Relaxed structures from a DFT study of interstitial O near the interface of Al2O3 on Ga-terminated GaAs(001)

They can include metastable forms and reference structures, such as a clean host or a free molecule. Learned potentials proposed many of the starting structures, and made any amorphous part.

A periodic cell (Al56As48Ga56H2O96, charge +1, net moment 1 μB), relaxed in HSE06:
258
Lattice="11.3358 0 0 0 11.3358 0 -0.0466 0.1965 31.2178" pbc="T T T"
Ga 5.876 5.659 0.149
Ga 8.645 8.716 0.126
Ga 8.094 2.765 0.223
Ga 2.546 8.816 0.207
O 2.489 4.204 0.294
Ga 0.09 11.238 0.262
Ga 5.341 0.341 0.489
As 3.625 5.479 1.018
Ga 3.053 2.593 1.16
As 9.759 4.301 1.36
As 1.077 7.299 1.517
As 7.067 7.301 1.5
As 4.06 10.022 1.711
As 9.816 10.113 1.711
As 1.236 1.328 1.908
As 6.945 1.457 1.857
O 4.253 3.564 2.1
Ga 8.403 5.734 2.917
Ga 11.142 2.991 3.006
Ga 5.572 8.607 3.021
Ga 2.492 5.999 3.116
Ga 11.111 8.609 3.102
Ga 8.399 0.07 3.197
Ga 5.511 2.857 3.248
Ga 2.71 11.311 3.305
As 1.283 4.34 4.447
As 6.952 4.405 4.439
As 9.793 1.571 4.512
As 9.759 7.105 4.469
As 4.118 7.232 4.469
As 6.962 9.961 4.534
As 1.233 9.918 4.595
As 4.125 1.434 4.653
Ga 11.202 0.111 5.941
Ga 8.342 2.964 5.91
Ga 11.209 5.741 5.917
Ga 5.526 5.777 5.895
Ga 8.375 8.527 5.938
Ga 2.693 2.926 5.954
Ga 2.715 8.573 5.992
Ga 5.574 11.371 6.018
As 9.783 4.336 7.338
As 4.137 4.352 7.329
As 9.797 9.99 7.324
As 1.281 1.504 7.369
As 6.985 1.518 7.357
As 1.292 7.142 7.361
As 6.937 7.151 7.36
As 4.129 9.982 7.402
Ga 2.715 0.085 8.801
Ga 8.411 0.082 8.759
Ga 5.549 2.93 8.773
Ga 11.185 2.914 8.777
Ga 8.375 5.739 8.779
Ga 2.734 5.755 8.777
Ga 5.55 8.573 8.813
Ga 11.226 8.6 8.778
As 1.306 4.327 10.144
As 4.152 1.499 10.188
As 9.807 1.474 10.211
As 6.971 4.325 10.215
As 4.128 7.173 10.221
As 9.793 7.177 10.172
As 1.314 9.995 10.228
As 6.999 10.012 10.169
Ga 5.6 0.082 11.598
Ga 2.704 2.915 11.572
Ga 8.364 2.861 11.637
Ga 5.572 5.78 11.631
Ga 11.255 5.767 11.552
Ga 8.395 8.6 11.612
Ga 11.249 0.092 11.659
Ga 2.733 8.586 11.691
As 9.863 4.309 12.924
As 4.11 4.338 12.958
As 4.223 10.028 13.044
As 9.845 9.966 13.05
As 1.347 1.528 13.055
As 6.959 1.452 13.106
As 1.292 7.12 13.057
As 6.954 7.247 13.051
Ga 8.464 5.758 14.253
Ga 2.86 0.158 14.443
Ga 5.459 2.943 14.411
Ga 11.252 2.983 14.445
Ga 2.751 5.701 14.458
Ga 11.281 8.588 14.508
Ga 8.411 11.309 14.496
Ga 5.521 8.609 14.604
As 6.97 4.435 15.587
As 9.855 1.481 15.8
As 9.823 7.037 15.831
As 1.564 9.96 15.787
As 3.984 7.19 15.91
As 4.104 1.635 15.998
As 1.342 4.307 15.963
As 7.073 9.948 16.084
Ga 8.213 2.886 16.898
Ga 0.216 0.195 16.987
Ga 5.612 5.824 17.059
Ga 5.814 0.396 17.231
Ga 0.161 5.979 17.334
Ga 8.205 8.023 17.353
Ga 2.379 2.719 17.612
Ga 2.648 8.577 17.699
O 6.993 1.774 17.9
O 0.902 7.681 17.912
O 6.665 7.161 17.958
H 5.026 4.756 18.064
O 1.291 1.235 18.193
O 11.175 10.414 18.444
O 8.723 3.67 18.464
O 4.32 8.388 18.661
O 4.809 11.217 18.703
Al 11.109 8.708 18.818
O 11.269 5.074 18.931
O 9.432 8.02 18.863
O 2.838 3.876 19.008
O 2.331 9.981 19.223
Al 7.568 2.43 19.507
Al 5.834 7.619 19.553
Al 1.133 11.292 19.561
Al 10.045 3.87 19.688
Al 4.03 9.747 19.797
Al 5.242 0.776 20.113
O 6.408 3.776 20.082
Al 4.404 4.036 20.08
Al 1.4 4.749 20.127
O 4.951 6.062 20.238
O 6.951 0.743 20.327
O 9.151 2.308 20.332
O 1.907 6.594 20.287
O 0.358 3.168 20.364
O 7.37 6.911 20.398
O 6.094 9.301 20.461
Al 8.909 7.687 20.587
O -0.011 8.589 20.594
O 4.381 2.22 20.692
Al 7.255 5.2 20.795
O 10.93 11.278 20.791
O 9.069 4.917 20.863
O 1.884 0.888 21.011
Al 3.491 6.691 21.042
O 8.762 9.361 21.131
O 3.849 8.444 21.178
Al 7.363 10.499 21.211
O 4.309 11.009 21.193
O 3.108 4.649 21.275
Al 9.774 1.127 21.365
Al 0.601 7.072 21.412
Al 10.427 9.8 21.604
Al 0.931 2.213 21.679
O 0.337 5.295 21.658
Al 3.421 1.175 21.82
O 9.916 7.131 22.062
O 8.607 0.236 22.234
Al 5.058 9.271 22.241
Al 10.024 5.263 22.394
O 6.789 5.199 22.515
O 10.808 1.837 22.637
O 2.189 2.745 22.836
O 3.579 6.548 22.917
O 6.513 10.324 22.855
Al 3.007 4.478 23.03
O 1.083 7.686 23.018
O 6.078 7.873 23.033
O 6.715 2.098 23.252
O 9.064 3.854 23.311
Al 5.43 6.187 23.307
O 10.784 9.693 23.34
O 4.017 0.853 23.463
Al 7.274 3.782 23.473
O 4.658 4.369 23.608
O 3.767 9.407 23.611
Al 7.704 0.35 23.76
Al 10.68 7.613 23.827
Al 2.686 7.924 23.777
Al 9.887 2.467 24.01
O 10.679 5.817 24.038
Al 7.183 8.875 24.067
O 1.533 0.696 24.319
Al 5.375 1.619 24.265
Al 0.415 10.676 24.477
Al 3.12 10.894 24.463
Al 1.58 2.57 24.631
O 2.064 4.44 24.572
O 8.286 10.197 24.585
O 8.832 7.816 24.674
O 8.803 1.404 24.845
O 11.203 3.082 24.981
O 1.795 9.689 25.004
O 6.862 4.182 25.124
O 5.375 6.271 25.064
O 6.466 0.511 25.214
Al 5.057 4.45 25.376
Al 10.948 4.806 25.411
O 4.721 2.647 25.512
O 2.367 7.184 25.461
Al 9.522 9.375 25.502
O 11.057 8.149 25.584
O 6.172 8.965 25.609
O 10.652 10.768 25.84
O 4.033 11.398 25.944
Al 2.311 5.469 26.008
Al 1.374 8.463 26.212
Al 5.935 7.341 26.306
Al 7.839 1.181 26.414
O 2.083 2.324 26.419
O 9.469 5.124 26.351
Al 5.699 10.527 26.353
Al 9.066 7.076 26.504
Al 3.757 1.732 26.606
Al 7.669 4.576 26.64
O 3.826 4.878 26.633
O 0.705 5.22 26.771
O 7.422 6.493 26.781
O 8.016 2.811 27.041
O 8.934 8.87 27.101
O 4.663 7.263 27.526
O 6.714 0.185 27.609
Al 10.587 11.102 27.56
O 2.129 9.027 27.729
O 9.119 0.694 27.81
Al 0.938 2.313 27.822
O 6.147 4.517 27.765
O 4.888 9.838 27.836
O 0.747 0.572 28.046
O 10.759 3.171 28.043
O 10.055 6.894 28.02
Al 10.517 5.152 28.141
O 4.395 1.694 28.23
Al 4.646 5.573 28.189
Al 9.081 2.671 28.445
Al 3.788 8.547 28.362
O 11.052 9.707 28.508
Al 9.709 8.543 28.748
Al 4.903 11.322 28.736
O 8.763 4.51 28.829
Al 1.476 10.354 28.893
O 3.221 5.392 29.126
O 1.921 2.85 29.228
Al 7.073 4.898 29.229
Al 7.742 11.465 29.195
O 3.083 11.277 29.267
Al 3.202 1.686 29.554
O 5.923 6.196 29.569
O 0.259 5.303 29.695
O 8.463 9.854 29.69
Al 1.907 4.6 29.798
O 8.299 1.863 29.868
O 3.48 8.46 30.036
O 6.062 11.407 30.069
H 10.745 0.969 30.359
O 9.763 7.724 30.453
O 1.197 10.185 30.678
O 6.845 4.258 30.862
O 4.008 1.862 31.087
Ga 10.821 6.297 31.153

A periodic cell (Al56As48Ga56H2O96, charge +1, net moment 1 μB), relaxed in HSE06:
258
Lattice="11.3358 0 0 0 11.3358 0 -0.0466 0.1965 31.2178" pbc="T T T"
O 9.276 3.488 0.119
O 1.976 4.419 0.102
Ga 8.593 8.51 0.171
Ga 0.038 11.26 0.215
Ga 2.522 8.923 0.308
Ga 5.211 0.437 0.528
Ga 2.594 3.085 1.103
As 6.84 7.122 1.247
As 9.917 4.506 1.409
As 1.277 7.188 1.423
As 9.856 10.024 1.642
As 6.951 1.464 1.82
As 4.057 10.088 1.78
As 1.206 1.357 1.862
As 4.441 4.436 1.942
Ga 8.295 5.861 2.789
Ga 5.717 8.564 2.885
Ga 11.162 3.012 3.026
Ga 2.718 5.941 2.975
Ga 11.274 8.572 3
Ga 8.477 0.031 3.123
Ga 2.718 0.104 3.287
Ga 5.691 2.925 3.325
As 1.364 4.392 4.397
As 9.816 7.128 4.362
As 4.213 7.263 4.409
As 9.813 1.568 4.491
As 7.131 4.444 4.508
As 1.297 9.951 4.548
As 7 9.979 4.473
As 4.193 1.513 4.619
Ga 11.258 5.784 5.841
Ga 11.242 0.114 5.896
Ga 2.742 2.985 5.924
Ga 8.452 2.978 5.947
Ga 5.596 5.801 5.854
Ga 2.789 8.592 5.918
Ga 8.451 8.556 5.853
Ga 5.63 0.064 5.957
As 1.338 1.519 7.32
As 7.033 1.536 7.336
As 4.196 4.392 7.306
As 9.892 4.367 7.333
As 1.346 7.177 7.305
As 7.017 7.183 7.313
As 9.842 10.007 7.294
As 4.191 10.002 7.354
Ga 8.456 0.098 8.731
Ga 5.596 2.954 8.742
Ga 2.777 5.787 8.737
Ga 8.437 5.763 8.74
Ga 11.28 8.618 8.735
Ga 2.768 0.1 8.754
Ga 11.267 2.928 8.759
Ga 5.618 8.596 8.765
As 1.372 4.346 10.126
As 9.85 7.196 10.142
As 7.05 10.029 10.148
As 4.199 1.517 10.154
As 9.86 1.492 10.181
As 7.028 4.344 10.182
As 4.181 7.201 10.181
As 1.363 10.015 10.194
Ga 11.299 5.777 11.526
Ga 5.643 0.104 11.572
Ga 11.293 0.104 11.638
Ga 2.755 2.925 11.558
Ga 8.412 2.876 11.618
Ga 5.615 5.797 11.601
Ga 8.446 8.613 11.588
Ga 2.78 8.604 11.663
As 4.161 4.349 12.936
As 9.911 4.319 12.906
As 1.386 1.537 13.039
As 1.335 7.131 13.025
As 7 7.257 13.019
As 4.266 10.049 13.016
As 9.884 9.981 13.033
As 7.001 1.467 13.086
Ga 8.5 5.763 14.244
Ga 2.9 0.164 14.447
Ga 5.489 2.948 14.414
Ga 11.295 2.995 14.444
Ga 2.789 5.714 14.447
Ga 11.31 8.584 14.496
Ga 8.441 11.317 14.496
Ga 5.567 8.631 14.578
As 7 4.447 15.57
As 9.889 1.492 15.786
As 9.841 7.048 15.821
As 1.6 9.945 15.768
As 4.028 7.221 15.862
As 4.127 1.646 16.001
As 1.384 4.317 15.958
As 7.092 9.961 16.082
Ga 8.227 2.888 16.909
Ga 0.244 0.19 16.986
Ga 5.627 5.836 17.057
Ga 5.825 0.4 17.263
Ga 0.172 5.974 17.329
Ga 8.2 8.02 17.354
Ga 2.39 2.721 17.644
Ga 2.632 8.611 17.782
O 7.01 1.776 17.892
O 0.906 7.681 17.907
H 5 4.76 18.006
O 6.662 7.165 17.962
O 1.311 1.221 18.188
O 11.195 10.394 18.419
O 8.712 3.687 18.459
O 4.313 8.388 18.651
O 4.8 11.24 18.718
Al 11.09 8.692 18.809
O 11.265 5.06 18.906
O 9.418 7.999 18.853
O 2.84 3.877 19.037
O 2.349 9.971 19.233
Al 7.544 2.428 19.523
Al 5.808 7.6 19.57
Al 1.133 11.276 19.575
Al 10.029 3.868 19.689
Al 4.068 9.738 19.833
O 6.382 3.771 20.096
Al 4.4 4.03 20.131
Al 1.38 4.748 20.133
Al 5.202 0.786 20.155
O 4.93 6.032 20.218
O 6.918 0.756 20.327
O 9.145 2.29 20.304
O 0.352 3.158 20.349
O 1.922 6.577 20.296
O 7.329 6.898 20.42
O 6.068 9.306 20.43
Al 8.866 7.678 20.582
O -0.002 8.584 20.57
O 4.35 2.225 20.733
O 10.899 11.259 20.763
O 9.027 4.906 20.85
Al 7.208 5.19 20.861
O 1.865 0.865 21.001
Al 3.497 6.653 21.094
O 8.738 9.369 21.077
O 3.877 8.41 21.182
Al 7.332 10.495 21.215
O 4.277 11.012 21.215
O 3.132 4.654 21.33
Al 9.74 1.104 21.354
Al 0.596 7.066 21.4
O 0.29 5.295 21.597
Al 10.403 9.774 21.569
Al 0.91 2.191 21.665
Al 3.377 1.189 21.879
O 9.887 7.138 22.02
O 8.562 0.238 22.236
Al 5.038 9.24 22.299
Al 9.989 5.252 22.365
O 10.782 1.812 22.612
O 6.761 5.196 22.586
O 2.215 2.685 22.802
O 6.484 10.308 22.846
O 3.578 6.547 22.971
O 1.067 7.672 23.003
Al 3.056 4.461 23.082
O 6.043 7.861 23.104
O 6.668 2.127 23.29
O 9.047 3.838 23.289
O 10.749 9.647 23.296
O 4.007 0.844 23.51
Al 5.409 6.178 23.452
Al 7.269 3.801 23.599
O 3.739 9.401 23.618
Al 7.625 0.359 23.76
O 4.673 4.388 23.755
Al 10.629 7.604 23.789
Al 2.645 7.933 23.813
Al 9.832 2.425 23.985
O 10.654 5.813 23.962
O 1.517 0.638 24.245
Al 7.132 8.871 24.156
Al 5.356 1.62 24.317
Al 0.418 10.617 24.407
O 1.971 4.421 24.488
Al 3.104 10.877 24.492
Al 1.538 2.534 24.592
O 8.774 7.844 24.635
O 8.232 10.231 24.619
O 8.695 1.443 24.838
O 11.159 3.045 24.924
O 1.771 9.623 24.99
O 6.366 0.449 25.23
O 5.349 6.276 25.216
O 6.962 4.207 25.272
Al 10.853 4.774 25.328
O 2.327 7.179 25.483
Al 9.489 9.379 25.469
O 4.744 2.635 25.583
Al 5.122 4.448 25.575
O 10.993 8.081 25.555
O 6.104 8.936 25.677
O 10.683 10.697 25.764
Al 2.15 5.455 25.929
O 3.949 11.36 26.017
O 9.41 5.206 26.22
Al 1.281 8.428 26.222
O 2.06 2.263 26.335
Al 7.753 0.942 26.398
Al 9.092 7.105 26.481
Al 5.934 7.347 26.463
Al 5.55 10.43 26.533
Al 3.722 1.695 26.605
O 3.593 4.802 26.591
O 0.591 5.174 26.676
Al 7.674 4.787 26.875
O 7.444 6.591 26.883
O 8.962 8.896 27.075
O 7.362 2.438 27.326
O 9.245 0.85 27.446
O 5.846 4.558 27.518
Al 10.574 11.112 27.459
O 6.857 11.146 27.568
Al 0.906 2.307 27.754
O 4.838 7.105 27.813
O 1.954 8.957 27.791
O 4.655 9.599 27.848
O 10.699 3.086 27.916
O 0.742 0.551 27.964
O 9.992 6.869 28.02
Al 10.388 5.066 28.065
Al 4.257 5.457 28.09
O 4.515 2.004 28.174
Al 9.006 2.49 28.273
Al 6.011 3 28.314
O 8.65 4.291 28.389
Al 3.416 8.018 28.423
O 10.932 9.79 28.557
O 2.668 6.318 28.677
Al 9.664 8.512 28.758
Al 1.354 10.396 28.874
O 1.947 2.946 29.027
Al 7.444 11.122 29.248
O 2.986 11.447 29.245
Al 4.381 10.339 29.361
Al 3.279 1.86 29.459
O 3.976 4.434 29.508
O 0.185 5.291 29.509
Al 1.987 4.835 29.599
O 8.247 1.405 29.69
O 8.312 9.623 29.708
O 3.587 8.86 30.026
O 6.377 3.297 30.056
O 5.791 11.136 30.126
H 10.779 1.007 30.293
O 9.881 7.723 30.478
O 1.193 10.197 30.674
Ga 4.924 3.966 30.962
Ga 10.977 6.266 30.998
O 4.019 2.098 31.057
Ga 7.834 2.595 31.053

A periodic cell (Al56As48Ga56H2O96, charge -1, net moment 1 μB), relaxed in HSE06:
258
Lattice="11.3358 0 0 0 11.3358 0 -0.0466 0.1965 31.2178" pbc="T T T"
O 1.904 4.337 0.093
Ga 8.714 8.69 0.111
Ga 8.062 2.669 0.176
Ga 2.566 8.81 0.208
Ga 0.157 11.278 0.278
Ga 5.249 0.489 0.458
Ga 2.833 3.036 0.897
As 9.736 4.285 1.288
As 7.092 7.342 1.435
As 1.238 7.16 1.466
As 4.075 10.076 1.675
As 9.917 10.076 1.709
As 1.327 1.432 1.839
As 6.951 1.43 1.882
As 4.394 4.462 2.016
Ga 8.42 5.739 2.829
Ga 11.152 2.993 2.932
Ga 2.674 5.878 3.012
Ga 5.595 8.635 2.956
Ga 11.285 8.55 3.031
Ga 8.46 0.031 3.175
Ga 2.755 0.075 3.23
Ga 5.711 2.941 3.33
As 1.298 4.362 4.408
As 9.817 7.128 4.401
As 4.16 7.25 4.439
As 9.837 1.573 4.487
As 7.136 4.448 4.542
As 1.317 9.964 4.543
As 6.991 9.965 4.519
As 4.186 1.515 4.604
Ga 11.254 0.116 5.89
Ga 2.712 2.966 5.905
Ga 5.585 5.817 5.863
Ga 11.253 5.767 5.866
Ga 8.432 8.534 5.885
Ga 2.78 8.61 5.94
Ga 5.616 0.087 5.968
Ga 8.472 2.972 5.953
As 1.331 1.515 7.341
As 7.036 1.542 7.347
As 4.178 4.381 7.295
As 1.339 7.181 7.321
As 6.999 7.176 7.348
As 9.841 10.007 7.293
As 9.882 4.368 7.365
As 4.185 10.017 7.374
Ga 8.454 0.095 8.731
Ga 5.584 2.956 8.739
Ga 2.776 5.785 8.735
Ga 11.27 8.618 8.742
Ga 2.76 0.102 8.77
Ga 11.263 2.927 8.773
Ga 8.424 5.756 8.762
Ga 5.604 8.604 8.78
As 1.367 4.354 10.137
As 4.19 1.521 10.168
As 9.85 1.491 10.194
As 7.008 4.343 10.199
As 4.169 7.203 10.194
As 9.838 7.2 10.159
As 1.351 10.015 10.209
As 7.044 10.034 10.16
Ga 11.292 5.783 11.532
Ga 5.633 0.104 11.577
Ga 11.283 0.107 11.64
Ga 2.749 2.932 11.559
Ga 8.4 2.876 11.616
Ga 5.603 5.801 11.605
Ga 8.434 8.617 11.596
Ga 2.766 8.603 11.667
As 9.896 4.326 12.911
As 4.145 4.358 12.947
As 1.376 1.547 13.044
As 1.321 7.137 13.044
As 6.985 7.264 13.035
As 9.876 9.984 13.044
As 4.251 10.05 13.026
As 6.99 1.47 13.095
Ga 8.488 5.771 14.239
Ga 2.883 0.172 14.431
Ga 5.486 2.959 14.401
Ga 11.278 2.999 14.437
Ga 2.776 5.715 14.445
Ga 11.301 8.595 14.501
Ga 8.434 11.325 14.488
Ga 5.543 8.623 14.582
As 6.992 4.455 15.578
As 9.872 1.501 15.797
As 9.832 7.05 15.832
As 1.58 9.974 15.778
As 3.997 7.216 15.888
As 4.117 1.655 15.988
As 1.362 4.324 15.963
As 7.087 9.962 16.074
Ga 8.222 2.902 16.898
Ga 0.227 0.201 16.981
Ga 5.615 5.845 17.042
Ga 5.821 0.407 17.222
Ga 0.163 5.981 17.343
Ga 8.198 8.03 17.356
Ga 2.383 2.728 17.623
Ga 2.633 8.599 17.704
O 6.999 1.784 17.885
O 0.896 7.689 17.911
H 5.021 4.782 18.032
O 6.656 7.176 17.961
O 1.293 1.238 18.191
O 11.175 10.409 18.427
O 8.708 3.694 18.462
O 4.304 8.386 18.638
O 4.8 11.234 18.679
Al 11.1 8.707 18.829
O 11.256 5.072 18.933
O 9.419 8.018 18.866
O 2.837 3.883 19.014
O 2.328 9.986 19.217
Al 7.543 2.432 19.506
Al 5.801 7.609 19.564
Al 1.116 11.29 19.567
Al 10.031 3.863 19.691
Al 4.039 9.741 19.791
Al 5.209 0.785 20.105
O 6.384 3.771 20.092
Al 4.36 4.045 20.131
Al 1.374 4.753 20.164
O 6.918 0.752 20.317
O 9.137 2.285 20.296
O 4.897 6.036 20.25
O 1.86 6.606 20.305
O 0.339 3.165 20.366
O 7.336 6.889 20.401
O 6.082 9.302 20.421
Al 8.868 7.687 20.586
O -0.016 8.601 20.598
O 4.346 2.222 20.699
Al 7.237 5.18 20.826
O 10.893 11.264 20.77
O 9.043 4.89 20.866
O 1.844 0.892 21.01
Al 3.442 6.689 21.067
O 3.867 8.427 21.148
O 8.732 9.362 21.121
Al 7.323 10.495 21.214
O 4.275 11.007 21.157
O 3.031 4.652 21.298
Al 9.737 1.11 21.351
Al 0.549 7.069 21.438
Al 10.4 9.793 21.606
Al 0.896 2.216 21.7
O 0.297 5.283 21.669
Al 3.384 1.158 21.814
O 9.893 7.125 22.025
O 8.564 0.234 22.23
Al 5.018 9.242 22.276
Al 9.978 5.252 22.4
O 6.791 5.199 22.546
O 10.758 1.821 22.616
O 6.464 10.313 22.843
O 2.142 2.761 22.852
O 3.52 6.557 22.927
O 1.037 7.658 23.048
O 6.054 7.856 23.031
Al 2.933 4.522 23.085
O 6.682 2.08 23.254
O 9.019 3.828 23.316
Al 5.386 6.18 23.311
O 10.763 9.689 23.329
O 3.991 0.783 23.422
Al 7.234 3.767 23.522
O 4.636 4.383 23.515
O 3.718 9.362 23.608
Al 7.681 0.341 23.778
Al 10.644 7.609 23.852
Al 2.62 7.886 23.875
Al 9.848 2.435 24.002
O 10.594 5.813 24.023
Al 7.158 8.843 24.096
Al 5.344 1.529 24.235
O 1.52 0.659 24.277
Al 0.406 10.65 24.478
Al 3.079 10.861 24.455
O 8.815 7.826 24.641
O 8.257 10.181 24.566
Al 1.567 2.615 24.651
O 2.08 4.449 24.667
O 8.751 1.409 24.861
O 11.165 3.069 24.931
O 1.769 9.638 25.013
O 5.266 6.258 25.062
O 6.437 0.476 25.218
O 6.777 4.161 25.171
Al 4.976 4.397 25.276
O 4.638 2.591 25.389
Al 10.817 4.77 25.385
O 2.331 7.153 25.548
Al 9.501 9.389 25.507
O 11.024 8.155 25.59
O 6.112 8.929 25.612
O 10.633 10.779 25.822
O 4.007 11.364 25.918
O 9.34 5.091 26.324
Al 5.862 7.294 26.332
Al 1.339 8.44 26.277
O 2.04 2.262 26.381
Al 2.251 5.467 26.361
Al 5.655 10.489 26.376
Al 7.786 1.181 26.451
Al 9.015 7.08 26.477
Al 3.724 1.716 26.562
O 3.869 4.668 26.595
Al 7.555 4.613 26.719
O 0.51 5.155 26.723
O 7.382 6.53 26.689
O 7.885 2.814 27.115
O 8.898 8.889 27.083
Al 10.565 11.114 27.55
O 6.678 11.467 27.613
O 4.729 7.181 27.67
O 9.071 0.667 27.758
Al 0.914 2.332 27.811
O 2.122 9.064 27.754
O 4.824 9.808 27.855
O 10.7 3.112 28.003
O 6.178 4.788 27.975
O 9.967 6.893 27.979
O 0.717 0.584 28.053
Al 10.493 5.154 28.107
Al 4.384 5.434 28.129
O 4.435 1.686 28.151
O 2.514 5.84 28.166
Al 3.746 8.472 28.384
Al 9.038 2.679 28.463
O 11.041 9.709 28.478
Al 9.704 8.534 28.734
Al 4.857 11.313 28.743
O 8.797 4.502 28.9
Al 1.473 10.405 28.897
O 2.01 2.974 29.031
Al 7.719 11.434 29.197
O 3.064 11.376 29.274
Al 7.178 5.024 29.421
Al 3.254 1.831 29.483
O 0.23 5.382 29.544
Al 2.054 4.831 29.597
O 8.457 9.833 29.687
O 4.031 4.801 29.76
O 8.373 1.753 29.875
O 3.484 8.388 30.062
O 6.02 11.451 30.075
H 10.782 0.963 30.363
O 6.48 6.336 30.373
O 9.857 7.734 30.447
O 6.651 3.823 30.637
O 1.214 10.174 30.678
O 3.94 2.001 31.073
Ga 5.266 5.114 31.09
Ga 10.93 6.211 31.066
